Calculated properties

Within r2SCAN, the (010) surface plane of orthorhombic RuB₂ (half a plane of Ru termination above B) is found to have an outward shift δz of outer Ru atoms with respect to mid-slab of -0.30 Å.

Within r2SCAN, the (10-10) surface of HfCrC in P-62m (ending in Hf over C) is found to have an outward shift δz of outer Hf atoms with respect to mid-slab of -0.04 Å.

The (10-1) surface plane of C₁₄H₉CuNO₅ in P2₁ (CuO₂H₂ termination above C₂H) was studied in r²SCAN+rVV10, where its outward shift δz of outer O atoms with respect to mid-slab equals 0.05 Å and its outward shift δz of outer Cu atoms with respect to mid-slab equals -0.17 Å.

Within r2SCAN, the (100) surface of KClO3 in Pnma (ending in 2 O over K) is found to have an outward shift δz of outer O atoms with respect to mid-slab of 0.02 Å.

The (010) surface plane of Ca₃Ir₃Zn in Cmcm (2 Ca termination above Ir) was studied in r2SCAN, where its outward shift δz of outer Ca atoms with respect to mid-slab equals -0.19 Å.

Within r2SCAN, the (100) surface plane of TmOsB₄ in Pbam (B (out of TmOsB) termination above B, TmOs (out of TmOsB) and B) is found to have an outward shift δz of outer B atoms with respect to mid-slab of -0.34 Å.

The (100) surface plane of Sr in Fm-3m (Sr termination above Sr) was studied in r2SCAN, where its outward shift δz of outer Sr atoms with respect to mid-slab equals -0.10 Å.

The (111) surface of Pt2PdAl in Fmmm (ending in Pt over PtAl) was studied in r2SCAN, where its outward shift δz of outer Pt atoms with respect to mid-slab equals -0.12 Å.

The (110) surface plane of Nd₂AlGe₆ in C2/m (2 Ge termination above Ge) was studied in r2SCAN, where its outward shift δz of outer Ge atoms with respect to mid-slab equals -0.14 Å.

Within r²SCAN+rVV10, the (001) surface plane of C₁₂H₆Li₂O₄ in P2₁/c (H termination above O) is found to have an outward shift δz of outer H atoms with respect to mid-slab of 0.29 Å.

The (10-10) surface of Ca3Mg3In2Ga in P-62m (ending in Ca over In) was studied in r2SCAN, where its outward shift δz of outer Ca atoms with respect to mid-slab equals -0.09 Å.

Within r²SCAN+U, the (10-1) surface of Ca2CrNbO6 in P21/c (ending in 2 O over O) is found to have an outward shift δz of outer O atoms with respect to mid-slab of -0.22 Å.